Sc4IrCu2In [R-3m], (11-20) surface, 11.6 Å film | HSE06 hybrid DFT | density of states within about 0.2 eV of the Fermi level: 0.527 states/eV per atom
CoTeI [Pmmn], 2D sheet, layer count 2 | GAM | density of states within about 0.2 eV of the Fermi level: 0.535 states/eV per atom
Co₄Pt₃Ni [Immm], (0 1 0) facet, 5.6 Å slab | HISS (remark: doubtful: the cells may be in different spin or electronic states, so their differences needn't come from the stated change) | density of states within about 0.2 eV of the Fermi level: 0.228 states/eV per atom | spin polarisation near the Fermi level: -4.11 % | largest spin moment on one atom: 2.543 μB
TiCo2Al3 [P4/mmm], (110) surface, 7.9 Å film | HSE06 hybrid DFT | density of states within about 0.2 eV of the Fermi level: 0.356 states/eV per atom | spin polarisation near the Fermi level: 29.82 % | largest spin moment on one atom: 1.527 μB
PdGa₃Sn [P2₁/m], (0 1 0) facet, 3.9 Å slab | HSEsol | density of states within about 0.2 eV of the Fermi level: 0.278 states/eV per atom
Hf₂TlC [P6₃/mmc], (10-10) facet, 5.7 Å slab | DFT (PBEsol) | density of states within about 0.2 eV of the Fermi level: 0.800 states/eV per atom
NbTi2SnS8 [C2], sheet, 1 layer | rev-vdW-DF2 | density of states within about 0.2 eV of the Fermi level: 0.352 states/eV per atom
Ti₂MoNi [P4/mmm], (1 1 0) facet, 4.4 Å slab | v2-sregTM | density of states within about 0.2 eV of the Fermi level: 1.169 states/eV per atom
Mg4ZrAg5 [P4/mmm] | HSE12s | density of states within about 0.2 eV of the Fermi level: 0.414 states/eV per atom
Sc5Pt4Ga [P4/mmm] | DFT (PBEsol) | density of states within about 0.2 eV of the Fermi level: 0.630 states/eV per atom
Ta₃Mo [P2₁/m], (0 0 1) facet, 11.0 Å slab | DFT (PBEsol) | density of states within about 0.2 eV of the Fermi level: 0.907 states/eV per atom
Y₂Sc₂Ge₂N [I4/mmm], (1 0 0) facet, 4.3 Å slab | DFT (PBEsol) | density of states within about 0.2 eV of the Fermi level: 1.031 states/eV per atom
LaAuAs [P3m1], (11-20) surface, 11.0 Å film | MS-PBEl | density of states within about 0.2 eV of the Fermi level: 0.283 states/eV per atom
Y₃Ni₂Si₂ [Immm] | optPBE-vdW | density of states within about 0.2 eV of the Fermi level: 0.761 states/eV per atom
Pt2SnBi [P-6m2], (11-20) surface, 10.6 Å film | r²SCAN-L (remark: doubtful) | density of states within about 0.2 eV of the Fermi level: 0.456 states/eV per atom
NbRu₅Si₄ [P4/mmm] | TM (remark: doubtful) | density of states within about 0.2 eV of the Fermi level: 0.361 states/eV per atom
TiNiCu₂ [P2₁/m], (0 1 0) facet, 5.6 Å slab | r2SCAN meta-GGA | density of states within about 0.2 eV of the Fermi level: 0.784 states/eV per atom
Ag₈In₂Sn [C2/m], (0 0 1) facet, 12.7 Å slab | r²SCAN+D3(BJ) | density of states within about 0.2 eV of the Fermi level: 0.328 states/eV per atom
Ag₄Cu [Cmcm], (1 0 0) facet, 5.9 Å slab | HSE06 hybrid DFT | density of states within about 0.2 eV of the Fermi level: 0.278 states/eV per atom
Ba₅Mg₄Ga [P4/mmm], (1 1 0) facet, 8.8 Å slab | r²SCAN+SOC | density of states within about 0.2 eV of the Fermi level: 1.024 states/eV per atom
TiTa [P4/nmm], (100) surface, 11.4 Å film | r²SCAN+SOC | density of states within about 0.2 eV of the Fermi level: 1.490 states/eV per atom
Pd4Au5 [I4/mmm], (100) surface, 17.0 Å film | DFT (PBEsol) | density of states within about 0.2 eV of the Fermi level: 0.716 states/eV per atom
Zr2Ti2C3 [C2/m], (001) surface, 15.8 Å film | r2SCAN meta-GGA | density of states within about 0.2 eV of the Fermi level: 0.573 states/eV per atom
HfTiN₂ [P6₃/mmc], (11-20) facet, 6.1 Å slab | r²SCAN+SOC | density of states within about 0.2 eV of the Fermi level: 0.308 states/eV per atom